r2SCAN ΔSCF on r2SCAN+rVV10 geometries gives a surface Zn atom (bonded to 3 O, and to Cl of the adsorbate; 0.8 Å below the adsorbate-free surface's top heavy atom) beside intact adsorbed AlMe2Cl on amorphous InGaZnO4 with 6.9 OH per nm² (coverage 0.86 per nm²) (remark: its lab check passed, but had no case like this; one small patch, and a learned potential made the glass; the surface is metastable, as it has a lower form; its calibration, in a metal, may not carry over; a bond of the surface opens) a core-level Zn 2p3/2 binding energy (from the vacuum level of the adsorbate-free surface, calibrated to one measured line) of 1026.54 eV.